defect chalcopyrite HgGa2Te4, (102) surface by r2SCAN+rVV10 => semilocal ionization energy 5.51 eV, χ (semilocal DFT) 4.36 eV
SrSc2Se4 (Pnma, #62), start: r²SCAN by GW (G₀W₀@r2SCAN) => computed band gap Eg 2.35 eV